Formula & Symmetry & System & Functional & Remark & Result \\
\hline
trigonal La2Pd2S & P-3m1 & - & DFT-r2SCAN & - & heat of formation -1.22 eV/atom \\
Ta3W3Re2C5N3 & Pmm2 & interstitial H & DFT-r2SCAN & - & binding energy of an extra hydrogen atom to the host lattice -1.04 eV; excess volume of the cell with one added H atom over the pristine cell 2.6 Å3; change in the cell's net magnetic moment due to a single hydrogen interstitial 0.00 Bohr magnetons \\
orthorhombic Mn8Si & Fmm2 & - & DFT-r2SCAN & - & bulk modulus 84 GPa \\
HfMnP & P-62m & - & DFT-r2SCAN & - & heat of formation -1.00 eV/atom \\
tetragonal CoNbO4 & I4_1md & (1 1 0) face, no spin & DFT-r2SCAN & - & surface energy σ 1.27 J m-2 \\
cubic Cs2CaMgF6 & Pm-3m & - & r2SCAN+rVV10 & - & theoretical band gap 8.09 eV \\
tetragonal Zr2GeSiSbTe & P-4m2 & - & DFT-r2SCAN & - & mean atomic volume 22.0 Å^3/atom \\
trigonal Hg2PdAu2F18 & P-3 & - & r2SCAN+rVV10 & - & bulk modulus 28 GPa \\
tetragonal VGaAl2 & I-4m2 & (1 1 0) face & r2SCAN+rVV10 & - & work function Φ 4.14 eV \\
hexagonal Rb3Ta3W13S32 & P-6m2 & - & r2SCAN+rVV10 & - & D_calc 5.76 g/cm³; energy above the lowest-energy combination of other phases 4 meV per atom; cohesive energy 5.67 eV/atom \\
cubic Ag12RhWO8(PO4)2 & F23 & - & DFT-r2SCAN & - & maximum atomic magnetic moment μ_max 0.20 Bohr magnetons; magnetization 0.01 T \\
rhombohedral CsHf2N3 & R-3m & - & DFT-r2SCAN & - & net magnetic moment μ 0.00 μ_B/atom \\
trigonal B13C3N12 & P-3m1 & - & r2SCANh & - & theoretical band gap 1.35 eV \\
cubic Ca3CdO4 & Pm-3m & - & G0W0 with the Bethe-Salpeter equation (from r2SCAN) & estimated for the indirect exciton, with the direct one at 3.73 eV & theoretical G0W0+BSE optical gap 2.79 eV \\
monoclinic W12Po2Se11S11 & Cm & - & DFT-r2SCAN & - & r2SCAN electronic dielectric constant 11.61 \\
Sr8CrSn7O24 & P-1 & - & r2SCANh & the magnetic order is undecided & net magnetic moment μ 0.05 μ_B/atom \\